Simulation summary

antifluorite Mg2Ge [Fm-3m], Re substituting for Mg, 1 in 16 | DFT (r2SCAN) | energy of substitution: 3.67 eV
YTaGe [P4/nmm], Ga substituting for Ge, 1 in 8 | PET-MAD-S 1.6 (machine-learned potential) | energy of substitution: 0.64 eV